{"formula": "monoclinic Mo2WSTe3Se2", "sg": "Cm", "xc": "rev-vdW-DF2", "mixing energy relative to WMo2SSe5 and WMo2STe5 in the Cm structure [meV atom⁻¹]": 7.316}